Calculated properties

| Compound | Space group | Functional | Remark | Pugh ratio (K/G) | Speed of sound (longitudinal) [km/s] | Shear sound velocity [km/s] | Average sound velocity [km/s] | Θ_D [K] | Theoretical minimum κ_L [W m-1 K-1] |
|---|---|---|---|---|---|---|---|---|---|
| Ca2SnGe | Amm2 | DFT (r2SCAN) | metallic, and in good metals electrons carry most of the heat | 1.47 | 4.64 | 2.77 | 3.07 | 302 | 0.62 |